Simulation summary

compound, space group, system, functional, remark, result
TiMoVC2, "R3m, #160", -, PBEsol, -, D(E) averaged from about 0.2 eV below to about 0.2 eV above E_F 0.407 states/eV per atom; G_H 141.3 GPa; isotropic Young's modulus in the Voigt–Reuss–Hill (VRH) scheme 356.1 GPa; elastic modulus C11 470.2 GPa; elastic modulus C12 103.8 GPa; elastic modulus C13 155.9 GPa
B2 PdCu, -, -, PBE, doubtful, D(E) averaged from about 0.2 eV below to about 0.2 eV above E_F 0.671 states/eV per atom
antiperovskite La3AlN, Pm-3m, on the lattice of La3InN, r2SCAN, -, D(E) averaged from about 0.2 eV below to about 0.2 eV above E_F 0.441 states/eV per atom
rock-salt ScSe, Fm-3m, -, vdW-DF-C09, -, D(E) averaged from about 0.2 eV below to about 0.2 eV above E_F 0.597 states/eV per atom; Fermi velocity averaged over the Fermi surface 6.619 10⁵ m/s
gamma-TiAl, "P4/mmm, #123", -1.5% (001) biaxial strain, r2SCAN, -, D(E) averaged from about 0.2 eV below to about 0.2 eV above E_F 0.803 states/eV per atom; Fermi velocity averaged over the Fermi surface 4.083 10⁵ m/s; direction-averaged ω_p 5.124 eV; intraband plasma energy for polarisation parallel to the basal plane 5.351 eV; c-axis Drude plasma frequency 4.639 eV; ρ_0λ averaged over transport directions 8.877 10⁻¹⁶ Ω m²
Hf2TiZrN4, "I-4m2, #119", at the lattice parameters of Hf2TiNbN4, PBEsol, -, D(E) averaged from about 0.2 eV below to about 0.2 eV above E_F 0.336 states/eV per atom
Sc3BTl, Pm-3m, -, LDA, -, D(E) averaged from about 0.2 eV below to about 0.2 eV above E_F 1.044 states/eV per atom
LaRuC, "P4/nmm, #129", -, PW91, -, D(E) averaged from about 0.2 eV below to about 0.2 eV above E_F 0.945 states/eV per atom